a-Ga-Zn-O (cation ratio Ga:Zn = 1:2), Zn atom (bonded to 4 O; 3.82 Å from the defect) at an O vacancy (charge 0; the missing O was bonded to 4 Zn; nearest metals Zn at 1.7 Å, Zn at 1.8 Å, Zn at 2.0 Å, Zn at 3.1 Å and Zn at 3.3 Å); r²SCAN (remark: such values missed their lab check; a learned potential made the glass; the sign means little, as η is near 1); ⁶⁷Zn NQCC (C_Q): 15.6 MHz; EFG asymmetry parameter η: 0.90
amorphous InGaZnO4 (a-InGaZnO4), Zn atom (bonded to 4 O; 3.48 Å from the defect) at interstitial H (charge +1; as a hydroxyl; nearest metals Ga at 2.5 Å, Ga at 2.5 Å, In at 2.8 Å, In at 2.8 Å and Ga at 3.2 Å); HSE06 on r2SCAN geometries (remark: such values missed their lab check; a learned potential made the glass; includes a lasting rearrangement of the glass); ⁶⁷Zn NQCC (C_Q): 16.5 MHz
a-Ga-Zn-O (cation ratio Ga:Zn = 1:1), Zn atom (bonded to 4 O at 1.90 to 2.06 Å), defect-free, quenched sample 8; HSE06 on r2SCAN geometries (remark: such values missed their lab check; a learned potential made the glass); ⁶⁷Zn NQCC (C_Q): 25.3 MHz
a-In-Zn-O (cation ratio In:Zn = 1:5), Zn atom (bonded to 4 O; 1.85 Å from the defect) at an O vacancy (charge +2; the missing O was bonded to 4 Zn; nearest metals Zn at 1.9 Å, Zn at 1.9 Å, Zn at 2.1 Å, Zn at 2.3 Å and Zn at 3.4 Å); LAK on r2SCAN geometries (remark: such values missed their lab check; a learned potential made the glass; includes a lasting rearrangement of the glass); ⁶⁷Zn NQCC (C_Q): 16.8 MHz
a-Ga-Zn-O (cation ratio Ga:Zn = 1:5), Zn atom (bonded to 4 O; 2.57 Å from the defect) at an O vacancy holding one H (charge -1; as H on metal; the missing O was bonded to 1 Ga and 3 Zn; nearest metals Ga at 1.6 Å, Zn at 1.7 Å, Zn at 2.1 Å, Zn at 2.2 Å and Zn at 3.0 Å); r²SCAN (remark: such values missed their lab check; a learned potential made the glass; it may ionize in a larger cell; metals trap two of the electrons, and in HSE06 such forms are almost never as stable as charge +1; the sign means little, as η is near 1); ⁶⁷Zn NQCC (C_Q): 17.9 MHz; EFG asymmetry parameter η: 0.94
a-In-Zn-O (cation ratio In:Zn = 1:2), Zn atom (bonded to 4 O; 3.31 Å from the defect) at an O vacancy holding one H (charge +1; as H on metal; the missing O was bonded to 1 In and 3 Zn; nearest metals Zn at 1.9 Å, Zn at 1.9 Å, In at 2.4 Å, Zn at 2.8 Å and In at 3.0 Å); r²SCAN (remark: such values missed their lab check; a learned potential made the glass; includes a lasting rearrangement of the glass); ⁶⁷Zn NQCC (C_Q): 23.6 MHz; EFG asymmetry parameter η: 0.55
amorphous multicomponent oxide with In, Ga and Zn cations in a mole ratio of 5:1:6, Zn atom (bonded to 4 O at 1.94 to 2.12 Å), defect-free, quenched sample 6; HSE06 on r2SCAN geometries (remark: such values missed their lab check; a learned potential made the glass); ⁶⁷Zn NQCC (C_Q): 19.4 MHz
a-In-Zn-O (cation ratio In:Zn = 2:1), Zn atom (bonded to 5 O at 1.98 to 2.21 Å), defect-free, quenched sample 3; r²SCAN (remark: such values missed their lab check; a learned potential made the glass); ⁶⁷Zn NQCC (C_Q): -12.1 MHz; EFG asymmetry parameter η: 0.61
a-In-Zn-O (cation ratio In:Zn = 1:3), Zn atom (bonded to 4 O; to 5 O without the defect; 2.26 Å from the defect) at an O vacancy with one H 2.1 Å away (charge -1; as H on metal; the missing O was bonded to 2 In and 2 Zn; the metals nearest to the vacant site are Zn at 1.7 Å, In at 2.0 Å, Zn at 2.3 Å, In at 2.6 Å and Zn at 2.6 Å); r²SCAN (remark: such values missed their lab check; a learned potential made the glass; it may ionize in a larger cell; metals trap two of the electrons, and in HSE06 such forms are almost never as stable as charge +1); ⁶⁷Zn NQCC (C_Q): -12.7 MHz; EFG asymmetry parameter η: 0.61
amorphous multicomponent oxide with In, Ga and Zn cations in a mole ratio of 1:3:6, Zn atom (bonded to 4 O at 1.94 to 2.10 Å), defect-free, quenched sample 6; HSE06 on r2SCAN geometries (remark: such values missed their lab check; a learned potential made the glass; the sign means little, as η is near 1); ⁶⁷Zn NQCC (C_Q): -15.0 MHz
amorphous multicomponent oxide with In, Ga and Zn cations in a mole ratio of 2:1:3, Zn atom (bonded to 4 O at 1.96 to 2.06 Å), defect-free, quenched sample 3; HSE06 on r2SCAN geometries (remark: such values missed their lab check; a learned potential made the glass); ⁶⁷Zn NQCC (C_Q): -17.5 MHz
amorphous multicomponent oxide with In, Ga and Zn cations in a mole ratio of 3:2:1, Zn atom (bonded to 4 O; 3.56 Å from the defect) at an O vacancy holding one H (charge -1; as H on metal; the missing O was bonded to 2 In and 1 Ga; nearest metals Ga at 1.7 Å, In at 1.8 Å, In at 2.2 Å, Ga at 3.1 Å and Ga at 3.4 Å); r²SCAN (remark: such values missed their lab check; a learned potential made the glass; it may ionize in a larger cell; metals trap two of the electrons, and in HSE06 such forms are almost never as stable as charge +1); ⁶⁷Zn NQCC (C_Q): 24.6 MHz; EFG asymmetry parameter η: 0.02
amorphous multicomponent oxide with In, Ga and Zn cations in a mole ratio of 10:1:1, Zn atom (bonded to 5 O; to 4 O without the defect; 3.73 Å from the defect) at an O vacancy (charge +2; the missing O was bonded to 4 In; nearest metals In at 2.0 Å, In at 2.2 Å, In at 2.3 Å, In at 2.3 Å and Ga at 3.4 Å); r²SCAN (remark: such values missed their lab check; a learned potential made the glass; the sign means little, as η is near 1); ⁶⁷Zn NQCC (C_Q): -16.0 MHz; EFG asymmetry parameter η: 0.99
amorphous multicomponent oxide with In, Ga and Zn cations in a mole ratio of 1:1:2, Zn atom (bonded to 4 O; 3.05 Å from the defect) at an O vacancy (charge +2; the missing O was bonded to 1 Ga and 3 Zn; nearest metals Zn at 1.7 Å, Zn at 2.4 Å, Ga at 2.4 Å, Zn at 3.0 Å and Ga at 3.3 Å); LAK on r2SCAN geometries (remark: such values missed their lab check; a learned potential made the glass; includes a lasting rearrangement of the glass); ⁶⁷Zn NQCC (C_Q): 28.3 MHz
a-Ga-Zn-O (cation ratio Ga:Zn = 2:1), Zn atom (bonded to 4 O; 3.98 Å from the defect) at interstitial H (charge -1; as a hydroxyl; nearest metals Ga at 2.4 Å, Ga at 2.5 Å, Ga at 2.6 Å, Ga at 2.8 Å and Zn at 3.0 Å); HSE06 on r2SCAN geometries (remark: such values missed their lab check; a learned potential made the glass; metals trap two of the electrons; includes a lasting rearrangement of the glass); ⁶⁷Zn NQCC (C_Q): -27.0 MHz